[Mn(NH₃)₄(H₂O)₂]²⁺(aq), geometry: octahedral, multiplicity: 6 by ωB97M-V/SMD//B3LYP-D4 with no outer waters => energy of the highest occupied molecular orbital -8.680 eV, LUMO energy (may be a diffuse state) 0.507 eV, implicit-solvent free energy of solvation -800.7 kJ mol⁻¹, magnitude of the dipole moment with the center of mass as origin 2.85 D
[Ba(HO₂)(H₂O)₈]+ in aqueous media, capped square antiprismatic, singlet, ligand bound by 1 O, protonated at O; ligand, in any protonation state: peroxide by ωB97M-V/SMD//B3LYP-D4 with no outer waters => energy of the highest occupied molecular orbital -8.972 eV, LUMO energy (may be a diffuse state) 0.301 eV, implicit-solvent free energy of solvation -339.3 kJ mol⁻¹, magnitude of the dipole moment with the center of mass as origin 11.66 D
aqueous [Ge(C₃H₂O₄)(OH)₄]²⁻ ion, trigonal bipyramidal, singlet, ligand bound by 1 carboxyl O; ligand, in any protonation state: malonate by ωB97M-V/SMD//B3LYP-D4 with no outer waters => energy of the highest occupied molecular orbital -9.537 eV, LUMO energy (may be a diffuse state) 0.822 eV, implicit-solvent free energy of solvation -781.0 kJ mol⁻¹, magnitude of the dipole moment with the center of mass as origin 10.80 D
In(NH₃)₆³⁺ (aq), octahedrally coordinated, singlet spin state by ωB97M-V/SMD//B3LYP-D4 with no outer waters => energy of the highest occupied molecular orbital -11.334 eV, LUMO energy (may be a diffuse state) 0.070 eV, implicit-solvent free energy of solvation -1741.6 kJ mol⁻¹, magnitude of the dipole moment with the center of mass as origin 0.01 D
aqueous [Ag(C3H4N2)(OH)], linear, singlet, ligand bound by 1 ring N, protonated at ring N; ligand, in any protonation state: pyrazole by ωB97M-V/SMD//B3LYP-D4 with no outer waters => energy of the highest occupied molecular orbital -9.378 eV, LUMO energy (may be a diffuse state) 0.803 eV, implicit-solvent free energy of solvation -98.1 kJ mol⁻¹, electric dipole moment 12.13 D
aqueous [Ge(C6H4O2)(OH)3]⁻, trigonal bipyramidal, singlet, ligand bound by 2 phenolic O; ligand, in any protonation state: catecholate by ωB97M-V/SMD//B3LYP-D4 with no outer waters => energy of the highest occupied molecular orbital -7.762 eV, LUMO energy (may be a diffuse state) 0.748 eV, implicit-solvent free energy of solvation -251.0 kJ mol⁻¹, magnitude of the dipole moment with the center of mass as origin 4.52 D
[CoF₂(OH)(H₂O)]− in water, tetrahedral, quartet by ωB97M-V/SMD//B3LYP-D4 with no outer waters => energy of the highest occupied molecular orbital -9.059 eV, LUMO energy (may be a diffuse state) 0.774 eV, implicit-solvent free energy of solvation -334.8 kJ mol⁻¹, magnitude of the dipole moment with the center of mass as origin 6.71 D
[Ga(CH₃S)(H₂O)₅]²⁺(aq), octahedral, singlet, ligand bound by 1 thiol S; ligand, in any protonation state: methanethiolate by ωB97M-V/SMD//B3LYP-D4 with no outer waters => energy of the highest occupied molecular orbital -8.852 eV, LUMO energy (may be a diffuse state) 0.171 eV, implicit-solvent free energy of solvation -987.3 kJ mol⁻¹, magnitude of the dipole moment with the center of mass as origin 16.51 D